Simulation summary

| Compound | Case | Method | Remark | Result |
|---|---|---|---|---|
| pristine TiN(100) | reaction RuO4 → RuO3* + O* at a full inhibitor layer of hexanethiol (bound by HexSH → C6H13S* + ½ H2; 5.6 per nm²), supercell area of 1.78 nm² | r2SCAN+rVV10 | its electronic state is in doubt; other bonds change too; the inhibitors move aside, over an unknown barrier | reacting Ru-O distance at the transition state 2.54 Å; reacting O-Ti distance at the transition state 3.35 Å |
| non-crystalline HfO2 with 6.7 surface OH groups per square nanometer | HfCl4 adsorbed on a full inhibitor layer of pinacolborane (bound by HBpin + H* → BC6H12O2* + H2; 3.3 per nm²), less one molecule per cell,, 1.19 nm² supercell, gas pressure 10 Pa | transition-state theory on ωB97M-V//r2SCAN+rVV10 | not checked against measurements; it binds more strongly between the inhibitors; one patch of a glass that a learned potential made; with estimated vibrations | log10 of the equilibrium fractional coverage by the intact molecule, ignoring reactions (250 °C) -7.1 |
| bare copper(111) | SiH3(NSi2H6) adsorbed on a full inhibitor layer of butanethiol (bound by BuSH → C4H9S* + ½ H2; 6.1 per nm²), less one molecule per cell,, supercell area of 1.48 nm² | transition-state theory on r2SCAN+rVV10 | not checked against measurements; with estimated vibrations | Arrhenius activation energy of molecular desorption (250 °C) 0.36 eV; log10 of the prefactor of molecular desorption in s⁻¹ (250 °C) 16.1; log10 of the rate constant of molecular desorption in s⁻¹ (150 °C) 11.8; log10 of the rate constant of molecular desorption in s⁻¹ (250 °C) 12.6 |
| non-crystalline SiO2 with 4.1 surface OH groups per square nanometer | HfCl4 adsorbed on a full inhibitor layer of phenol (bound by phenol + OH* → C6H5O* + H2O; 4.1 per nm²), less one molecule per cell,, supercell area of 1.45 nm² | transition-state theory on HSE06-D3(BJ)//r2SCAN+rVV10 | not checked against measurements; one patch of a glass that a learned potential made; the slab has a lower form; with estimated vibrations | Arrhenius activation energy of molecular desorption (250 °C) 0.61 eV; log10 of the rate constant of molecular desorption in s⁻¹ (150 °C) 9.2; log10 of the rate constant of molecular desorption in s⁻¹ (250 °C) 10.6; log10 of the rate constant of molecular desorption in s⁻¹ (350 °C) 11.6 |
| bare ruthenium(0001) | reaction C5H14NSi* → CH2* + C4H12NSi* at a full inhibitor layer of (dimethylamino)trimethylsilane (bound by SiMe3(NMe2) → SiC5H14N* + ½ H2; 1.9 per nm²), supercell area of 1.57 nm² | RPBE//r2SCAN+rVV10 | r2SCAN+rVV10 missed its lab check on layers' densities and losses; the products may lie far above their lowest places | reaction energy (to the adsorbed products) 0.09 eV |
| bare tungsten(110) | tris(tert-butoxy)(hydroxy)silane adsorbed on a full inhibitor layer of (dimethylamino)trimethylsilane (bound by SiMe3(NMe2) → SiC5H14N* + ½ H2; 2.0 per nm²), 1.48 nm² supercell, gas pressure 10 Pa | transition-state theory on optB88-vdW//r2SCAN+rVV10 | not checked against measurements; with estimated vibrations | log10 of the equilibrium fractional coverage by the intact molecule, ignoring reactions (250 °C) -5.7 |